DFT results

compound & symmetry & system & functional & valence-band deformation potential [eV] \\
\hline
Mg3ZnSe4 & Pmn2_1 & temperature: 900, bands: hse06, carriers: holes, doping: 19 & strained cells' levels (r²SCAN, without spin-orbit coupling) & 2.0 \\
Mg4ZnSe5 & R3m & - & strained cells' levels (r²SCAN, without spin-orbit coupling) & 2.3 \\
BaMg2Sb2 & P-3m1 & - & strained cells' levels (r²SCAN, without spin-orbit coupling) & 2.7 \\
Sr2CuGaO3S & P4/nmm & - & strained cells' levels (r²SCAN, without spin-orbit coupling) & 3.0 \\
AgZn3InS5 & P1 & - & strained cells' levels (r²SCAN, without spin-orbit coupling) & 2.1 \\
Ba5In4Te4S7 & Imm2 & - & strained cells' levels (r²SCAN, without spin-orbit coupling) & 1.9 \\
In4Sb2S9 & P-3c1 & - & strained cells' levels (r²SCAN, without spin-orbit coupling) & 3.0 \\
olivine-type Mg2GeSe4 & - & - & strained cells' levels (r²SCAN, without spin-orbit coupling) & 2.0 \\
MgAl2SiN4 & Pmn2_1 & temperature: 900, bands: hse06, carriers: holes, doping: 19 & strained cells' levels (r²SCAN, without spin-orbit coupling) & 3.6 \\
calcium polonide (CaPo) & Fm-3m & temperature: 300, bands: hse06, carriers: holes, doping: 19 & strained cells' levels (r²SCAN, without spin-orbit coupling) & 0.6 \\
lead(II) metasilicate (PbSiO3) & R-3 & - & strained cells' levels (r²SCAN, without spin-orbit coupling) & 1.3 \\
Al2Si2O7 & C2/c & - & strained cells' levels (r²SCAN, without spin-orbit coupling) & 2.2 \\
HgZnTe2 & I-42d & - & strained cells' levels (r²SCAN, without spin-orbit coupling) & 2.8 \\
Sn2SeS & Pmc2_1 & - & strained cells' levels (r²SCAN, without spin-orbit coupling) & 4.2 \\
CdBeSe2 & I-42d & - & strained cells' levels (r²SCAN, without spin-orbit coupling) & 1.1 \\
zinc thioindate (ZnIn2S4) & R3m & - & strained cells' levels (r²SCAN, without spin-orbit coupling) & 3.0 \\
KTlBr4 & Pnna & - & strained cells' levels (r²SCAN, without spin-orbit coupling) & 1.0 \\
MgZn3O4 & Cm & - & strained cells' levels (r²SCAN, without spin-orbit coupling) & 1.4 \\
BiRhO3 & Pnma & - & strained cells' levels (r²SCAN, without spin-orbit coupling) & 2.4 \\
Zn2Sn2SbP3 & C2 & - & strained cells' levels (r²SCAN, without spin-orbit coupling) & 1.7 \\
AgMg2GaSe4 & Pmn2_1 & temperature: 900, bands: hse06, carriers: holes, doping: 19 & strained cells' levels (r²SCAN, without spin-orbit coupling) & 1.4 \\
Cs4P2Se9 & C2/c & - & strained cells' levels (r²SCAN, without spin-orbit coupling) & 0.5 \\
CaSn2O3 & Pnma & - & strained cells' levels (r²SCAN, without spin-orbit coupling) & 1.2 \\
Cs2RbAg3P2 & R-3m & - & strained cells' levels (r²SCAN, without spin-orbit coupling) & 0.9 \\
Sr2P2Se6 & P2_1/c & - & strained cells' levels (r²SCAN, without spin-orbit coupling) & 0.6 \\
NbI2Cl2 & Immm & - & strained cells' levels (r²SCAN, without spin-orbit coupling) & 1.1 \\
Mg3WN4 & Pmn2_1 & - & strained cells' levels (r²SCAN, without spin-orbit coupling) & 3.3 \\
Ba4ZrO6 & R-3c & - & strained cells' levels (r²SCAN, without spin-orbit coupling) & 1.7 \\
TeSe3O & P1 & - & strained cells' levels (r²SCAN, without spin-orbit coupling) & 1.6 \\
AgPN2 & I-42d & temperature: 900, bands: hse06, carriers: holes, doping: 19 & strained cells' levels (r²SCAN, without spin-orbit coupling) & 1.8 \\
Mg2Si2AsP3 & C2 & - & strained cells' levels (r²SCAN, without spin-orbit coupling) & 1.9 \\
chalcopyrite copper gallium ditelluride & I-42d & - & strained cells' levels (r²SCAN, without spin-orbit coupling) & 2.3 \\